| formula | space group | theory | formation energy [eV/atom] |
|---|---|---|---|
| LiCdBN2 | I-4m2 | r2SCAN+rVV10 | -0.56 |